Computed values

LAK ΔSCF on r2SCAN geometries run on a-HfO2 between ruthenium (0001) contacts, Ru atom (bonded to 1 O at 2.42 Å and 9 Ru at 2.56 to 2.84 Å; in the electrode's outer plane) in a stack (remark: atoms' shifts narrowly missed their lab check; one small model of the interface; the stack has a lower, rebuilt form) finished: Ru 3d binding-energy shift from gaseous RuO4 (Fermi-level reference for the solid, vacuum-level reference for the gas) = -15.64 eV, Ru 3d core-level shift relative to the mean binding energy inside the electrode = -0.40 eV